First-principles data

Formula, System, Method, Remark, Isotropic ²⁵Mg hyperfine coupling a [MHz], Axial ²⁵Mg hyperfine coupling b (A∥ = a + 2b) [MHz]
MgO, "N-vacancy pair (N_O–V_Mg), charge 0, spin 1/2, about Cs symmetry, nucleus: Mg with 5 O at 2.00 to 2.15 Å, 2.55 Å from the atom with the most spin", r²SCAN on HSE06 geometries, this charge is never the stable one; the isotropic part lacks core polarization, 0.27, -0.33